Simulation summary

| Formula | Space group | Functional | Magnetic moment [μB/atom] | experiment |
|---|---|---|---|---|
| MnFe2O4 | R3m | r2SCAN+U | 0.71 | MnFe2O4 (Fd-3m): saturation moment per atom = 0.714 μB (extrapolated to 0 K) |
| orthorhombic TlCuMn$_2$Te$_3$ | Cmme | r2SCAN+rVV10 | 0.00 | - |
| trigonal Co$_4$H | P$\bar{3}$m1 | r²SCAN | 1.37 | - |
| cubic LiPdGa$_2$ | Fm$\bar{3}$m | r²SCAN | 0.00 | - |